{"compound": "short-circuited Ni(001)/Hf₀.₅Zr₀.₅O₂(001)/Ni(001) capacitor with the film in the ferroelectric Pca2_1 phase", "system": "idealized single-domain stack with sharp interfaces, ordered alloy film of 4 cation planes, its in-plane lattice imposed on cubic close-packed Ni, polarization taken as the change from cubic fluorite", "method": "r²SCAN+rVV10", "remark": "not checked against measurements", "average out-of-plane polar displacement of cations relative to anions in the bulk [Å]": 0.29}